r2SCAN meta-GGA predicts that an O vacancy near the o-HfO2(100)/a-SiO2 interface (1.8 Å into orthorhombic HfO2 from interface 1, site bonded to 3 Hf) (remark: one site in one model; the defect moves or rebonds away from this site; the same calculation in HSE06 missed its lab check) has a transition level above valence band of orthorhombic HfO2 (+2/0) of 4.20 eV.
r²SCAN+rVV10//rev-vdW-DF2 predicts that the reaction Rh(hfac)(CO)2* → Rh(CF3C(O)CC(CF3)O)(CO)2* + H* on Rh(100) (hfac: hexafluoroacetylacetonate) (remark: this method puts whole depositions too far uphill) has a reaction energy (each species adsorbed separately) of 0.29 eV.
r²SCAN+rVV10//rev-vdW-DF2 gives solid Zn(C18H24N3)2 (C18H24N3 has SMILES CC(C)(C)c1cccc([N-]c2cccc(C(C)(C)C)n2)n1) (molecular solid, space group P21, 4 formula units in the primitive cell) (remark: the same calculation in rev-vdW-DF2 missed its lab check on differences between like compounds) a static sublimation energy (no vibrations) of 198.1 kJ/mol and a sublimation enthalpy at 298 K (estimated as the static energy minus 2RT) of 193.1 kJ/mol.
ωB97M-V/SMD//B3LYP-D4 with no outer waters predicts that the aqueous conversion of [Mn(C2H7NO)(OH)(H2O)3]⁺ (octahedral, sextet, ligand bound by 1 alcohol OH and 1 amine N, protonated at coordinated alcohol O) to [Mn(C2H7NO)(OH)(H2O)2]⁺ (trigonal bipyramidal, sextet, ligand bound by 1 alcohol OH and 1 amine N, protonated at coordinated alcohol O) (balanced by liquid water; ligand, in any protonation state: ethanolamine) (remark: not checked against measurements) has a standard Gibbs energy change at 25 °C of -0.6 kJ/mol.
HISS predicts that an O vacancy near the interface of orthorhombic Hf0.5Zr0.5O2(100) on amorphous SiO2 (0.3 Å into the orthorhombic Hf0.5Zr0.5O2 from interface 2, total charge 0, reaction: the O vacancy + H2 → 2 H on its cations) (remark: one path at one site in one model; an end point may not be fully relaxed; not checked against measurements) has a forward barrier of 0.85 eV, a reverse barrier of 1.63 eV and a reaction energy (final less initial state) of -0.77 eV.
RPBE on rescaled PBEsol geometries predicts that adsorbed atomic Cu on the (100) surface of TiN (space group #225) (unreconstructed vicinal (501) surface, steps along [010], terrace width 10.5 Å, one Cu atom per 8.4 Å of step length) (remark: the same calculation in r2SCAN+rVV10 missed its lab check) has a binding energy to the step (from its best terrace site to its best step site, positive if it gathers at steps) of 0.84 eV, a change in the step energy per length (on moving the Cu from the terrace to the step) of -99 meV/Å, a log10 of the ratio of its best step site's occupancy to its best terrace site's (dilute Boltzmann estimate at 25 °C) of 14.3, a log10 of the ratio of its best step site's occupancy to its best terrace site's (dilute Boltzmann estimate at 200 °C) of 9.0 and a log10 of the ratio of its best step site's occupancy to its best terrace site's (dilute Boltzmann estimate at 400 °C) of 6.3.
HSE06 hybrid DFT gives the aluminum vacancy next to a substitutional calcium impurity at the aluminum site in α-Al2O3 (space group #167) (charge -3, spin 1/2, about C1 symmetry, nucleus: Al with 6 O at 1.83 to 1.98 Å, 1.83 Å from the atom with the most spin) (remark: the isotropic part lacks core polarization) an isotropic ²⁷Al hyperfine coupling a of -26.8 MHz and an axial ²⁷Al hyperfine coupling b (A∥ = a + 2b) of 0.86 MHz.
r²SCAN+rVV10 gives the band of the bend of OH bonded to Si (mixed with the Si-O stretch of OH bonded to Si; motion of the slab's own bonds; one mode per cell) at the reacting site before the step O-H* + GaMe3 → O-GaMe2* + CH4 on α-cristobalite SiO2(101) with 4.9 single silanols per nm² (1.6 nm² cell) (remark: such values missed their lab check in r2SCAN+rVV10) a harmonic wavenumber of 983 cm-1.
scalar-relativistic CCSD(T) predicts that an isolated pair of neutral Os and Ir atoms (lowest electronic state found, relative to the separate atoms) (remark: not checked against measurements; lacks spin-orbit coupling, which matters here) has an interaction energy (1.8 Å apart) of 0.489 eV.
r2SCAN meta-GGA gives a substitutional niobium impurity at the molybdenum site next to a substitutional nitrogen impurity at the sulfur site in 2H-MoS2 (2H polytype, at the measured lattice, charge -1, Cs symmetry, local vibrational mode: the 3rd highest of 4) a share of the mode's kinetic energy (on the defect's N) of 0.92, a share of the mode's kinetic energy (on a Mo 2.01 Å from the defect's N) of 0.02, a share of the mode's kinetic energy (on a Mo 2.00 Å from the defect's N) of 0.02 and an angle of the motion from the c axis (for the defect's N) of 89 degrees.
r²SCAN ΔSCF predicts that a substitutional fluorine impurity at the oxygen site next to a substitutional boron impurity at the beryllium site in wurtzite BeO (space group #186) (charge -2, atom: Be with 2 O at 1.65 to 1.67 Å, 1 F at 1.73 Å and 1 B at 1.90 Å, 1.7 Å from the defect) (remark: such values missed their lab check, which had only other elements) has a core-level Be 1s binding-energy shift (relative to the perfect crystal) of -2.03 eV.
RPBE on rescaled r²SCAN geometries gives the Cu-Cu pair (Cu on Al's site) in Al (space group #225) (separated by 4.86 Å, their lattice sites by 4.88 Å, 2 host atoms adjacent to both, 108-site supercell) (remark: the same calculation in r2SCAN missed its lab check on indium's pairs in Cu and Ag; may not be converged with the k-mesh) a binding energy (positive if they attract) of 0.001 eV.
r²SCAN+rVV10 gives a free-standing (111) slab of polar orthorhombic (Pca21) Hf0.5Zr0.5O2 with 10 cation layers (polarization along c, alternating Hf and Zr planes, 1 F⁻ adsorbed on the positive surface and as many O replaced by F on the negative surface per 45 Å² cell) (remark: not checked against measurements) a mean bond length in cation layer 7 (counted from the polarization's positive face) of 2.139 Å, a mean bond length in cation layer 8 (counted from the polarization's positive face) of 2.139 Å, a mean bond length in cation layer 9 (counted from the polarization's positive face) of 2.139 Å and a mean bond length in cation layer 10 (counted from the polarization's positive face) of 2.115 Å.
ωB97M-V/SMD//B3LYP-D4 gives the oxidative attack of H2O2 on the Si–Si bond of Si(OH)3–Si(SiH3)3 (a cluster representing silicon) in water (microsolvated by 3 additional H2O, c(etchant) = 1 mol/L, oxidation in multiple steps) (remark: this method missed its lab check; in ωB97M-V/SMD it lies below a neighboring minimum, so is no barrier from that side) a Gibbs energy of the first transition state relative to the separated reactants (Si-O forms and H transfer, 25 °C) of 72.6 kJ/mol.
r2SCAN meta-GGA gives diffusion of the Si self-interstitial along the (113) twin boundary in C54 TiSi2 (with a the shortest axis and c the longest) (remark: not checked against measurements) a migration barrier (along [1-10]) of 0.91 eV, a migration barrier (in the plane, perpendicular to [1-10]) of 0.97 eV, a migration barrier in the easiest direction minus the bulk's of 0.84 eV and a migration barrier in the easiest direction minus the bulk's, plus the segregation energy of -1.14 eV.
r2SCAN meta-GGA predicts that amorphous ZrB2 with one added Ag atom (seeded in the largest open-volume sites and relaxed, site-averaged) (remark: a learned potential made the glass) has a Bader charge of Ag (at rest) of -0.55 e, a Bader volume of Ag (at rest) of 17.9 Å³, a magnetic moment of Ag (at rest) of 0 μB and a distance from Ag to its nearest atom (at rest) of 2.25 Å.
r2SCAN meta-GGA predicts that the F-S pair (F off-centre on a vacant Ru site and S on Ru's site) in Ru (space group P63/mmc) (96-site supercell, 2.59 Å apart, on lattice sites 2.71 Å apart, sharing no host neighbours, F beside 3 Ru) has a shortest S-Ru distance of 2.26 Å and a displacement of S off the lattice site of 0.52 Å.
HSE06-D3(BJ)//r²SCAN+rVV10 gives the etch step CF3I(g) → CF3 (on 1 O) + I (on 3 In) (CF3I breaking its C-I bond) on In2O3(111) (bixbyite, Ia-3, clean surface) (in-plane cell area of 1.78 nm²) (remark: not checked against measurements) an activation barrier (from the adsorbed state) of 1.56 eV, a transition-state energy (relative to the separated reactants) of 0.71 eV, a reverse barrier of 4.54 eV and an overall barrier (largest rise from any state to a later one) of 1.56 eV.
LAK on r²SCAN geometries predicts that an O atom (bonded to 3 Ga; 3.17 Å from the defect) at an O vacancy (charge 0; the missing O was bonded to 2 Ga and 1 Zn; nearest metals Zn at 1.4 Å, Ga at 1.7 Å, Ga at 3.0 Å, Ga at 3.1 Å and Ga at 3.4 Å) in amorphous ternary oxide containing gallium and zinc in a mole ratio of 1 to 1 (remark: such values missed their lab check; a learned potential made the glass) has a quadrupole coupling C_Q of ¹⁷O of 5.43 MHz.
r2SCAN meta-GGA gives Sn migration by the vacancy mechanism in MoN (space group Pnma) (on Mo's site, paired with a vacancy of Mo, axes b < c < a) (remark: a structure wasn't relaxed in its final electronic state) a Bader charge of Sn (at the transition state) of 1.63 e, a magnetic moment of Sn (at the transition state) of 0 μB, a relaxation volume (at the transition state) of 5.2 Å³, a shortest Sn-N distance (at the transition state) of 2.19 Å and a shortest Sn-Mo distance (at the transition state) of 2.66 Å.
r²SCAN with a full core hole gives an O atom (neighbours Ga at 1.84 Å (which has 4 O), Ga at 1.99 Å (4 O), Ga at 2.03 Å (5 O)) in amorphous form of Ga2O3 (defect-free, melt-quenched sample 5, broadened by 1 eV, energy scale aligned to the experimental peak of ZnO) (remark: not checked against measurements; a learned potential made the glass) a peak cross-section of the O K-edge absorption (1st of 2 peaks) of 1.11 Mb and a peak cross-section of the O K-edge absorption (2nd of 2 peaks) of 1.10 Mb.
r²SCAN+rVV10 on rev-vdW-DF2 geometries predicts that an ordered monolayer of the thiol C12H10S (R-SH → RS* + H*, R = biphenyl-4-yl, H* on a surface anion) on unpassivated (10-10) face of wurtzite ZnO (2-molecule cell, 3.98 molecules/nm²) (remark: not checked against measurements) has a reaction energy per molecule (from the uncoated surface and the gas, negative if favourable) of -2.73 eV.
r2SCAN meta-GGA gives amorphous MgAl2O4 with one added Mo atom (q = +2, ensemble mean over amorphous models, lowest-energy site in each) (remark: this method missed its lab check; a learned potential made the glass) a distance from Mo to its nearest atom of 2.09 Å.
LAK on r²SCAN geometries predicts that an O atom (bonded to 2 In and 1 Ga at 1.94 to 2.09 Å) in amorphous In-Ga oxide (In:Ga = 3:1) (defect-free, quenched sample 7) (remark: such values missed their lab check; a learned potential made the glass) has a quadrupole coupling C_Q of ¹⁷O of 4.77 MHz.
ωB97M-V/C-PCM//B3LYP-D4 predicts that the aqueous cleavage of the Si-N bond of SiF-NH at a corner of the cage Si4(NH)6, whose other corners bear H (a cluster model of silicon nitride) by water (helped by H3PO4) (3 further explicit waters, etchant at 1 mol/L, associative path) (remark: this method missed its lab check) has a Gibbs energy of the second intermediate relative to the separated reactants (adduct, 25 °C) of -9.1 kJ/mol.
RPBE//r²SCAN+rVV10 gives the ligand transfer O* + PCl3 → O-PCl2* + Cl*, which hands Cl to a top Mg atom (originally bonded to 5 O) on clean MgO(100) surface (cell area 1.41 nm²) (remark: not checked against measurements; a higher saddle may lie on the way; the saddle covers only a later part of the step; the saddle covers only part of the step; the saddle may be that of another motion) a reverse barrier of 0.00 eV.
r2SCAN meta-GGA gives a Ga atom (bonded to 4 O; 2.35 Å from the defect) at an O vacancy holding two H (charge +2; as one H on metal and a hydroxyl; the missing O was bonded to 1 In, 1 Ga and 1 Zn; nearest metals Ga at 1.7 Å, In at 2.3 Å, Zn at 2.4 Å, In at 3.3 Å and Zn at 3.4 Å) in amorphous phase of In-Ga-Zn-O with 2:1:2 cation stoichiometry (remark: not checked against measurements; a learned potential made the glass; without the cell's charged background, about 0.2 eV higher per unit of positive charge; with the core hole its sign may differ) an initial-state Ga 1s binding-energy shift (relative to its element's mean in the defect-free film) of 0.35 eV and an initial-state Ga 1s binding-energy shift (relative to the same atom without the defect) of 0.41 eV.
r2SCAN meta-GGA gives dissolved Mg in Re (space group #194) (remark: this method missed its lab check on differences between solutes) an equilibrium activation energy of diffusion by vacancies, from its most stable site of 4.75 eV.
harmonic transition-state theory on rev-vdW-DF2 predicts that the reaction Co(iPr-dad)2* → Co(CH3CH(CH3)NCHCNCH(CH3)CH3)(iPr-dad)* + H* on Si-terminated CoSi2(111) precovered with 0.7 iPr-dad per nm² (1.49 nm² cell, iPr-dad: 1,4-diisopropyl-1,4-diazabutadiene) (remark: this method missed its lab check on clean surfaces' barriers; may be too fast, as any rise to the separated fragments isn't counted) has a log10 of the forward rate constant in s⁻¹ (200 °C) of 2.2, a log10 of the forward rate constant in s⁻¹ (300 °C) of 3.7 and a log10 of the forward rate constant in s⁻¹ (400 °C) of 4.8.
DFT (PBEsol) predicts that wurtzite-type ZnO with cadmium substituted on 8.33% of the cation sites ((0001) thin film under -1% biaxial strain, one quasirandom Zn44Cd4O48 supercell) (remark: the same calculation in r2SCAN+rVV10 missed its lab check; the gap is narrow, which makes responses unsure) has an optical permittivity perpendicular to c of 5.69 and an optical permittivity along c of 5.74.
ωB97M-V//ωB97X-D3(BJ) predicts that the gas-phase dissociative electron attachment e⁻ + Pt(CO)3(CNMe) → Pt(CO)2(CNMe)⁻ + CO (CNMe: methyl isocyanide) (remark: not checked against measurements) has a thermochemical threshold energy at 0 K of -0.06 eV.
HSE06 hybrid DFT gives Hf0.25Zr0.75O2:La (Pca2₁, 12.5% cation-site substitution, 3.12% of O sites vacant for charge balance) (zero stress, one Zr21Hf7La4O62 special quasirandom structure (SQS)) (remark: not checked against measurements; the polar phase is strongly distorted) a lattice constant a of 5.277 Å, a lattice constant b of 5.129 Å and a lattice constant c of 5.187 Å.